Calculated properties

| Crystal | Space group | Method | Remark | Formation energy [eV/atom] |
|---|---|---|---|---|
| YIn3N4 | Pm-3m | WC | - | -0.50 |
| Ag₆InSn | P4/mmm | rSCAN | doubtful: it includes the strain energy of another functional's geometry | 0.00 |
| VWMoSi6 | Fmm2 | PET-MAD-S 1.6 (machine-learned potential) | - | -0.40 |
| Pb₅C₄Ge | P3m1 | PET-OMAD-S (machine-learned potential) | - | 1.31 |